With r2SCAN+rVV10, we obtain for P213 CoSi(111) on Pnma BaI2(001) (remark: this method failed a lab check: work of separation) a work of separation of 0.859 J/m².
Calculations on a TaGe₂ contact to BeTe (001) with DFT (r2SCAN) yield an interface energy of 1.07 J/m².
With HSE06+SOC, we obtain for AlAs0.9375P0.0625/In0.0625Al0.9375As on AlAs0.8125P0.1875(001) an electron barrier from the first layer into the second of 0.0413 eV, a hole barrier from the first layer into the second of -0.103 eV, a calculated first layer's gap of 1.95 eV and a calculated second layer's gap of 1.89 eV.
With r2SCAN+rVV10, we obtain for Fm-3m LiH(100) on Pm-3m SrTiO3(100) a work of separation of 1.48 J/m², a shortest distance across of 1.97 Å and an interface dipole of -0.198 eV.
Calculations on BaMg₂P₂ (101̄1)/Ag₃AsSe₃ (112̄0) with r2SCAN+rVV10 yield a work of separation of 0.869 J/m², a shortest distance across of 2.42 Å and an interface dipole of -1.54 eV.
With HSE06 with r2SCAN's spin-orbit shift, we obtain for a MgI₂/MgAl₂S₄ heterobilayer a calculated lower sheet's gap of 3.02 eV and a calculated upper sheet's gap of 4.25 eV.
Calculations on a film of cubic HfO₂ (110) on BeSe (110) with r2SCAN+rVV10 with HSE06 band edges yield a valence offset (film less substrate) of -2.55 eV and a conduction offset (film less substrate) of -0.451 eV.
Calculations on the interface of HgCdSe (12.5% Hg) with CdS₀.₃₇₅Se₀.₅₆₂₅Te₀.₀₆₂₅, pseudomorphic on GaSb(110) with HSE06+SOC yield an electron barrier from the first layer into the second of 0.176 eV, a hole barrier from the first layer into the second of 0.0683 eV, a calculated first layer's gap of 1.14 eV and a calculated second layer's gap of 1.38 eV.
Calculations on InSe (0001) (P6₃/mmc)/BAs (111)B with r2SCAN+rVV10 yield a work of separation of 0.236 J/m² and a shortest distance across of 3.67 Å.
With r2SCAN with hybrid band edges, we obtain for a-Y₀.₇P₀.₃O₁.₈ on a 4H-SiC substrate (remark: a learned potential made the glass) a hole barrier of 2.29 eV.
With r2SCAN+rVV10 with HSE06 band edges, we obtain for a film of CaSe (100) on SiO₂ (001) (I4̄2d) a valence offset (film less substrate) of 3.69 eV and a conduction offset (film less substrate) of -1.29 eV.
Calculations on the interface of SrZr₀.₂₅Ge₀.₇₅O₃ with SrTiO₃, pseudomorphic on Sr₀.₅Pb₀.₅TiO₃(001) with a dielectric-dependent hybrid+SOC (remark: this method failed a lab check: barrier for electrons) yield an electron barrier from the first layer into the second of -0.947 eV.
Calculations on 1L-PtS₂ supported on NiSi₂ (110) with r2SCAN+rVV10 with HSE06 band edges (remark: this method failed a lab check: a barrier's change between two contacts, against spectra) yield an electron barrier of 0.895 eV and a hole barrier of 1.75 eV.
Calculations on W₅Si₃ (100)/BaAgSb (101̄0) with r2SCAN+rVV10 (remark: this method failed a lab check: work of separation) yield a work of separation of 1.43 J/m².
With r2SCAN+rVV10, we obtain for P63/mmc NiAs(10-10) on Fm-3m TaN(100) a work of separation of 1.54 J/m², a shortest distance across of 2.55 Å and a contact potential of 1.87 eV.
Calculations on P63/mmc Sr(10-10) on F-43m InP(110), fit 4 with r2SCAN+rVV10 with HSE06 band edges (remark: this method failed a lab check: a barrier's change between two metals on one substrate) yield an electron barrier of 0.0704 eV and a hole barrier of 1.31 eV.